Computed values

With AM05, we obtain for Y2IrSi [Amm2] (-1% uniaxial strain along [001]) a density of states within about 0.2 eV of the Fermi level of 0.714 states/eV per atom and a mean Fermi velocity of 3.093 10⁵ m/s.